Computed values

1. Ag2BrI, sheet, two layers, turned 180°, I over Br: SCAN (remark: doubtful) ionization potential 6.3 eV
2. Ag1 H4 Li3 S2 Se2 (No. 3), SL with (m, n) = (2, 2): rSCAN mean electron mass 0.41 electron masses
3. AgAuIn4 (P-6m2), 1 + 1 superlattice: HSE06 bulk modulus 52 GPa
4. C1 N1 O2 Ti4 (No. 123), SL with (m, n) = (1, 1): SevenNet-0 (machine-learned potential) shear modulus (Hill average) 66.88 GPa, Young's modulus (Hill average) 181.8 GPa, elastic constant C11 278.0 GPa, elastic constant C12 216.4 GPa, elastic constant C13 127.5 GPa, elastic constant C33 445.7 GPa